{"compound": "Tl2ReCl6(111)", "space_group": "Fm-3m, #225", "system": "5.6 Å film", "method": "GGA-PBEsol", "remark": "not the ground state", "ionization energy [eV]": 5.6}
{"compound": "TiNb2C(10-10)", "space_group": "P63/mmc, #194", "system": "5.3 Å film", "method": "SevenNet-0 (machine-learned potential)", "surface energy [J/m²]": 2.4}
{"compound": "K2BeO2(010)", "space_group": "P21/c, #14", "system": "11.5 Å film", "method": "HLE16", "ionization energy [eV]": 4.1}
{"compound": "Cr2RhN(11-20)", "space_group": "R3m, #160", "system": "6.7 Å film", "method": "GGA-PBEsol", "remark": "doubtful", "work function [eV]": 4.4}
{"compound": "Ba3Au4Cu2", "space_group": "C2/m, #12", "method": "r²SCAN", "shortest distance between two atoms [Å]": 2.583}
{"compound": "Nb2CN(110)", "space_group": "Cmc21, #36", "system": "4.1 Å film", "method": "MS-B86bl", "work function [eV]": 2.6}
{"compound": "BaVF6(11-20)", "space_group": "R-3m, #166", "system": "11.1 Å film", "method": "GGA-PBEsol", "magnetic moment [μB per atom]": 0.1}
{"compound": "MnNiGe(001)", "space_group": "Pnma, #62", "system": "10.5 Å film", "method": "HSE", "density of states within about 0.2 eV of the Fermi level [states/eV per atom]": 0.362, "spin polarisation near the Fermi level [%]": -30.72, "largest spin moment on one atom [μB]": 4.137}
{"compound": "Ti2Pt2AlSb", "space_group": "I-42d, #122", "method": "HSE", "calculated band gap [eV]": 1.5}
{"compound": "CaY3Ag4", "space_group": "P4/mmm", "system": "neutral C interstitial, 32-atom cell", "method": "SOGGA", "density of states within about 0.4 eV of the Fermi level [states/eV per atom]": 0.690}
{"compound": "HfZr2S6", "space_group": "R-3, #148", "method": "vdW-DF", "calculated widest gap near the Fermi level [eV]": 0.958, "calculated gap between filled and empty levels [eV]": 0.958}
{"compound": "gamma-Ti3O5", "space_group": "C2/c, #15", "system": "Rh on the Ti site (Rh_Ti) (site 1 of 2), 1 in 12", "method": "GGA-PBEsol", "density of states within about 0.4 eV of the Fermi level [states/eV per atom]": 0.556}
{"compound": "Sr2HgO2Br2", "space_group": "C2/m, #12", "system": "In on the Hg site (In_Hg), 1 in 4", "method": "r2SCAN+D3(BJ)-ATM", "calculated widest gap near the Fermi level [eV]": 2.589, "calculated gap between filled and empty levels [eV]": 0.401}
{"compound": "TaNbCSe2", "space_group": "Cm, #8", "method": "PET-OMat-S (machine-learned potential)", "remark": "doubtful: it includes the strain energy of another functional's geometry", "energy of mixing from Nb2CSe2 and Ta2CSe2 in the R-3m structure [meV/atom]": -5.568}
{"compound": "Na2FeSe2", "space_group": "Ibam, #72", "system": "neutral missing Se atom (V_Se), 30-atom cell, from the pure elements", "method": "vdW-DF2", "remark": "not the ground state; doubtful: it includes the strain energy of another functional's geometry", "formation energy [eV]": 3.1}
{"compound": "cubic TiAl3", "system": "Pb on the Ti site (Pb_Ti), 6.25% Pb", "method": "HSE12s", "density of states within about 0.4 eV of the Fermi level [states/eV per atom]": 0.439}
{"compound": "ordered AlP0.625Sb0.375", "space_group": "Amm2, #38", "system": "Si on the P site (Si_P) (site 1 of 4), 1 in 20", "method": "HSE", "remark": "doubtful: the k-mesh, or the interpolation on it, may be too coarse", "calculated widest gap near the Fermi level [eV]": 1.163}
{"compound": "InSiTe3", "space_group": "P-31m, #162", "system": "two-dimensional crystal, 2 layers", "method": "GW (G0W0 from r2SCAN)", "calculated band gap [eV]": 1.5}
{"compound": "MoSi3C4", "space_group": "P1, #1", "system": "neutral missing C atom (V_C) (site 2 of 4), 32-atom cell, from the pure elements", "method": "HSE", "remark": "doubtful: it includes the strain energy of another functional's geometry", "formation energy [eV]": 1.3}
{"compound": "Rb2TlInO4", "space_group": "P2/m", "system": "neutral Rb vacancy (site 2 of 2), 32-atom cell", "method": "HSE", "calculated widest gap near the Fermi level [eV]": 1.921, "calculated gap between filled and empty levels [eV]": 0.188, "net spin moment of the cell [μB]": 1, "largest spin moment on one atom [μB]": 0.189}
{"compound": "Ta2MoN3", "space_group": "Pmc21", "method": "optPBE-vdW", "remark": "doubtful: it includes the strain energy of another functional's geometry", "formation energy [eV per atom]": -0.9}
{"compound": "ScZrRuFe(110)", "space_group": "F-43m, #216", "system": "4.5 Å film", "method": "HSE", "work function [eV]": 3.7}
{"compound": "SnO2", "space_group": "C2/m, #12", "method": "GGA-PBEsol", "shear modulus (Hill average) [GPa]": 51.17, "Young's modulus (Hill average) [GPa]": 135.9, "Poisson's ratio (Hill average)": 0.328, "longitudinal speed of sound in a polycrystal [km/s]": 5.555, "transverse speed of sound in a polycrystal [km/s]": 2.811, "elastic Debye temperature [K]": 400.2, "observed": "SnO2 (P42/mnm): Young's modulus = 236 GPa (298 K), Poisson's ratio = 0.29 (298 K), Debye temperature = 570 K; SnO2 (rutile, P42/mnm): shear modulus = 101.8 GPa, longitudinal speed of sound = 6.91 km/s (polycrystal), transverse speed of sound = 3.818 km/s (298 K, Hill average from single-crystal constants, ultrasonic pulse)"}
{"compound": "CaBiS2Cl", "space_group": "C2/m, #12", "system": "Ge on the Bi site (Ge_Bi), 1 in 6", "method": "WC", "remark": "doubtful: it includes the strain energy of another functional's geometry", "substitution energy [eV]": 1.1}
{"compound": "La3Pt4Ge2(010)", "space_group": "C2/m, #12", "system": "8.6 Å film", "method": "r²SCAN", "work function [eV]": 3.7}
{"compound": "Hf2TaSSe5", "space_group": "P3m1, #156", "system": "neutral S-on-Se antisite (S_Se) (site 5 of 5), 36-atom cell", "method": "vdW-DF2", "density of states within about 0.4 eV of the Fermi level [states/eV per atom]": 0.283}
{"compound": "Mg4Ac4Ge4I3Br", "space_group": "Pm, #6", "method": "rev-vdW-DF2", "calculated band gap [eV]": 0.9}
{"compound": "BiSb5SeTe8", "space_group": "P1, #1", "system": "neutral missing Te atom (V_Te) (site 8 of 8), 30-atom cell", "method": "r2SCAN+D3(BJ)", "calculated widest gap near the Fermi level [eV]": 0.223, "calculated gap between filled and empty levels [eV]": 0.223}
{"compound": "MgPd3O6", "space_group": "Cmmm", "system": "neutral Mg vacancy, 40-atom cell, from the pure elements", "method": "SOGGA", "remark": "doubtful", "formation energy [eV]": 7.6}
{"compound": "Co2Rh3PtNi2", "space_group": "Cm, #8", "method": "HSE", "density of states within about 0.4 eV of the Fermi level [states/eV per atom]": 0.410, "spin polarisation near the Fermi level [%]": -42.51, "largest spin moment on one atom [μB]": 2.346}
{"compound": "HfZr2TaN4", "space_group": "P3m1", "method": "mBEEF", "density of states within about 0.4 eV of the Fermi level [states/eV per atom]": 0.327}
{"compound": "Sc4FeZn3", "space_group": "P4/mmm, #123", "method": "MACE-MPA-0 (machine-learned potential)", "bulk modulus [GPa]": 72}